Q: What does r2SCAN meta-GGA give for tetragonal Pd15Se2 (space group P4mm, tetragonal)?
A: The E_f is -0.08 eV atom⁻¹.